According to DFT-r2SCAN, a LaC2 contact on InAlAs2(001) has a γ_int of -0.52 J/m². At the r2SCAN with HSE06 band edges level, a V3B2 contact on Ga2AsP(001) (remark: this method failed its lab check) shows a Schottky barrier height for electrons of 0.85 eV and a Schottky barrier height for holes of 0.96 eV. According to DFT-r2SCAN, Pd in place of Ti at the interface of TiSi(010) on Si(110) (1.59×10¹⁴ per cm²) (remark: another sort of site lies lower; a nearly equal site gives another shift; the contact is strongly strained; an idealized interface; this method failed its lab check) has an energy change on moving from the main interface site to an interstitial site in the bulk of silicon of 1.29 eV, a relative energy E_rel on a lattice site in the 1st atomic plane of Si (main interface site taken as zero) of -0.78 eV, a dopant energy on the Ti lattice site in the second TiSi atomic layer from the interface, relative to the primary interface site of 0.00 eV, an energy on the Ti site in the third TiSi atomic layer relative to the main interface site of 0.52 eV and a substitutional impurity energy on the titanium site in the bulk region of TiSi, referenced to the principal interface site of 0.75 eV. According to r2SCAN with HSE06 band edges, a CrPt3 contact on β-Ga2O3(100) (remark: this method failed its lab check) has a Schottky barrier height for electrons of 1.15 eV and a Schottky barrier height for holes of 3.04 eV.